Within GAM, Nb substituting for V in VWRh6 [P-6m2] (1 in 6) is found to have an electronic DOS in a window of about ±0.4 eV centered on the Fermi energy of 0.757 states/eV per atom. HfMgN$_2$ [#166] was studied in PBE0, where its computed largest gap near E$_F$ equals 2.909 eV and its computed occupied-unoccupied gap equals 2.909 eV. Zn$_{Hf}^{0}$ in ZnVHf$_2$ [#123] (periodic cell with 32 atoms) was studied in DFT-r2SCAN, where its average outward relaxation of the first-neighbor shell around the defect equals -0.051 Å and its maximum host-atom displacement equals 0.132 Å. Within DFT-r2SCAN, Al$_2$Ti$_6$N [#225] is found to have an electronic DOS in a window of about ±0.4 eV centered on the Fermi energy of 1.011 states/eV per atom.